| Formula | Symmetry | System | Method | Phonon frequency at 50% of cumulative κ_lat (grain size 100 nm) [cm^-1] | Phonon frequency at 90% of cumulative κ_lat (grain size 100 nm) [cm^-1] |
|---|---|---|---|---|---|
| Co2MnSe4 | C2/m, #12 | at 300 K | r2SCAN | 77 | 150 |
| ZnAlON | Pmc21, #26 | at 600 K | r2SCAN | 109 | 468 |